transition-state theory on HSE06-D3(BJ)//r2SCAN+rVV10 run on amorphous SiO2 with 4.1 OH/nm², reaction O-[C3H9Si]* + Ir(MeCp)(chd) → O-Ir(chd)* + [C3H9Si]MeCp (Ir(MeCp)(chd) = (1,3-cyclohexadiene)(methylcyclopentadienyl)iridium) at a full inhibitor layer of (dimethylamino)trimethylsilane (bound by SiMe3(NMe2) + H* → SiC3H9* + C2H7N; 2.8 per nm²), 1.45 nm² cell, gas at 10 Pa (remark: not checked against measurements; from a constrained structure, not a true saddle; one patch of a glass that a learned potential made; the final products' energy is unknown; the slab has a lower form; with estimated vibrations) finished: log10(r_net / s⁻¹) per site at 150 °C, competing reactions neglected = -49.8, log10(r_net / s⁻¹) per site at 250 °C, competing reactions neglected = -40.6, log10(r_net / s⁻¹) per site at 350 °C, competing reactions neglected = -34.3
transition-state theory on optB88-vdW//r2SCAN+rVV10 run on amorphous HfO2 with 6.7 OH/nm², reaction O-[C4H12NSi]* + MoCl5 → O-MoCl4* + [C4H12NSi]Cl at a full inhibitor layer of bis(dimethylamino)dimethylsilane (bound by SiMe2(NMe2)2 + H* → SiC4H12N* + C2H7N; 1.7 per nm²), less one molecule per cell,, 1.19 nm² cell, gas at 10 Pa (remark: not checked against measurements; its electronic state is in doubt; one patch of a glass that a learned potential made; with estimated vibrations) finished: log10(r_net / s⁻¹) per site at 250 °C, competing reactions neglected = -0.8, log10(r_net / s⁻¹) per site at 400 °C, competing reactions neglected = -1.1, log10(r_net / s⁻¹) per site at 550 °C, competing reactions neglected = -1.2
transition-state theory on optB88-vdW//r2SCAN+rVV10 run on clean W(110) surface, reaction [C6H5N]H* + HfCl4 → [C6H5N]HfCl3* + HCl at a full inhibitor layer of aniline (bound by aniline → C6H6N* + ½ H2; 2.7 per nm²), less one molecule per cell,, 1.48 nm² cell, gas at 10 Pa (remark: not checked against measurements; from a constrained structure, not a true saddle; with estimated vibrations) finished: log10(r_net / s⁻¹) per site at 150 °C, competing reactions neglected = -0.7, log10(r_net / s⁻¹) per site at 250 °C, competing reactions neglected = 2.0, log10(r_net / s⁻¹) per site at 350 °C, competing reactions neglected = 3.6
transition-state theory on optB88-vdW//r2SCAN+rVV10 run on clean Ru(0001) surface, reaction [C2H3O2]* + Ru(cymene)(chd) → [C2H3O2]Ru(cymene)* + chd (Ru(cymene)(chd) = (1,3-cyclohexadiene)(p-cymene)ruthenium) at a full inhibitor layer of acetic acid (bound by AcOH → C2H3O2* + ½ H2; 7.6 per nm²), less one molecule per cell,, 1.57 nm² cell, gas at 10 Pa (remark: not checked against measurements; a spectator ligand has slipped on or left its metal; an unconfirmed saddle; with estimated vibrations) finished: log10(r_net / s⁻¹) per site at 150 °C, competing reactions neglected = -25.7, log10(r_net / s⁻¹) per site at 250 °C, competing reactions neglected = -20.5, log10(r_net / s⁻¹) per site at 350 °C, competing reactions neglected = -17.3
transition-state theory on r2SCAN+rVV10 run on clean Cu(111) surface, reaction [C2H4S2]H* + HfCl4 → [C2H4S2]HfCl3* + HCl at a full inhibitor layer of 1,2-ethanedithiol (bound by ethanedithiol → C2H5S2* + ½ H2; 6.1 per nm²), 1.48 nm² cell, gas at 10 Pa (remark: not checked against measurements; an unconfirmed saddle; the separated products may be too high; with estimated vibrations) finished: log10(r_net / s⁻¹) per site at 150 °C, competing reactions neglected = -2.1, log10(r_net / s⁻¹) per site at 250 °C, competing reactions neglected = -1.7, log10(r_net / s⁻¹) per site at 350 °C, competing reactions neglected = -1.4
transition-state theory on r2SCAN+rVV10 run on pristine TiN(100), reaction NiCp2 → Ni(C5H5)* + C5H5* (NiCp2 = bis(cyclopentadienyl)nickel) at a full inhibitor layer of butanethiol (bound by BuSH → C4H9S* + ½ H2; 5.6 per nm²), 1.78 nm² cell, gas at 10 Pa (remark: not checked against measurements; from a constrained structure, not a true saddle; the final products' energy is unknown; the inhibitors move aside, over an unknown barrier; the reference layer relaxed to a lower form; with estimated vibrations) finished: log10(r_net / s⁻¹) per site at 150 °C, competing reactions neglected = -76.6, log10(r_net / s⁻¹) per site at 250 °C, competing reactions neglected = -62.0, log10(r_net / s⁻¹) per site at 350 °C, competing reactions neglected = -52.0
transition-state theory on optB88-vdW//r2SCAN+rVV10 run on clean Mo(110) surface, reaction [C4H9S]* + Ta(NtBu)(NMe2)3 → NMe2* + [C4H9S]Ta(NtBu)(NMe2)2 (Ta(NtBu)(NMe2)3 = (tert-butylimido)tris(dimethylamido)tantalum) at a full inhibitor layer of butanethiol (bound by BuSH → C4H9S* + ½ H2; 5.9 per nm²), 1.54 nm² cell, gas at 10 Pa (remark: not checked against measurements; a surface atom is drawn up, over an unknown barrier; an inhibitor lifts off the surface, over an unknown barrier; from a constrained structure, not a true saddle; the final products' energy is unknown; with estimated vibrations) finished: log10(r_net / s⁻¹) per site at 150 °C, competing reactions neglected = -97.7, log10(r_net / s⁻¹) per site at 250 °C, competing reactions neglected = -80.2, log10(r_net / s⁻¹) per site at 350 °C, competing reactions neglected = -68.3